First-principles data

According to r²SCAN+D3(BJ)-ATM, a (001)-oriented surface of RhBi₂ intermetallic in P2₁/c, no. 14 (6.2 Å film) has an E_surf of 0.47 J m-2.
At the DFT-PBEsol level, the (11-20) surface of PdNiSn2 in P-3m1 (8.0 Å film) shows an E_surf of 1.31 J m-2.
According to r²SCAN+SOC, the (010) surface of Sc2GaAlN4 in C2/m (4.6 Å film) (remark: doubtful: it includes the strain energy of another functional's geometry) has an E_surf of 2.83 J m-2.
At the DFT-PBEsol level, a (001)-oriented surface of Ba₂MoO₄ (barium molybdenum oxide) in I4/mmm, no. 139 (20.2 Å film) shows an E_surf of 0.49 J m-2.
At the r²SCAN+rVV10 level, a (010)-oriented surface of AgCuNiSn intermetallic in Ama2, no. 40 (4.5 Å film) shows an E_surf of 1.09 J m-2.
At the DFT-r2SCAN level, the (100) surface of Mg2Sn5 in P4/mbm (10.4 Å film) shows an E_surf of 0.41 J m-2.
At the optB88-vdW level, a (11-20)-oriented surface of BaZn₂Sb₂ (barium zinc antimonide) in P-3m1, no. 164 (6.8 Å film) (remark: doubtful: it includes the strain energy of another functional's geometry) shows an E_surf of 0.57 J m-2.
At the DFT-r2SCAN level, a (010)-oriented surface of V₃C (vanadium carbide) in Pnma, no. 62 (13.1 Å film) shows an E_surf of 3.24 J m-2.
At the DFT-HSE06 level, a (100)-oriented surface of BaAu₂AgGa intermetallic in I-4m2, no. 119 (4.4 Å film) (remark: doubtful: it includes the strain energy of another functional's geometry) shows an E_surf of 0.64 J m-2.
According to MACE-MPA-0 (machine-learned potential), 3R-AgInO₂(10-10) (4.7 Å film) has an E_surf of 1.28 J m-2.
At the DFT-r2SCAN level, a (11-20)-oriented surface of BaPtZn intermetallic in P-6m2, no. 187 (17.5 Å film) shows an E_surf of 0.74 J m-2.
According to DFT-PBEsol, the (010) surface of BaAg2InSn in Imm2 (9.6 Å film) has an E_surf of 0.76 J m-2.
At the DFT-r2SCAN level, the (100) surface of Ca2Pd2Ag in Immm (8.9 Å film) shows an E_surf of 0.98 J m-2.
At the r²SCAN+SOC level, a (101)-oriented surface of ZrTa₂Al₄ intermetallic in I4/mmm, no. 139 (4.2 Å film) shows an E_surf of 1.99 J m-2.
According to DFT-PBEsol, a (110)-oriented surface of Nb₃Ag₂ intermetallic in I4/mmm, no. 139 (7.1 Å film) has an E_surf of 1.92 J m-2.
At the BLYP level, the (100) surface of SrCu4Ga4 in I4/m (8.3 Å film) (remark: doubtful: it includes the strain energy of another functional's geometry) shows an E_surf of 0.56 J m-2.